- L12 Zr3Al(110) slab, outermost layer a half-occupied layer of ZrAl, subsurface 2 Zr: DFT (r2SCAN) direction-averaged surface stress (tensile positive) 2.0 N/m
- AgPSe (Pnma), (010) surface, ending in half a plane of AgPSe over AgPSe: DFT (r2SCAN) direction-averaged surface stress (tensile positive) 0.4 N/m
- Ag2FeSnSe4 (Pmn21), (100) surface, ending in half a plane of Ag2Se2 over FeSnSe2: r2SCAN+rVV10 direction-averaged surface stress (tensile positive) 0.7 N/m
- hexagonal ThCoGa(10-10) slab (P-62m), outermost layer Th, subsurface Co: DFT (r2SCAN) direction-averaged surface stress (tensile positive) 1.4 N/m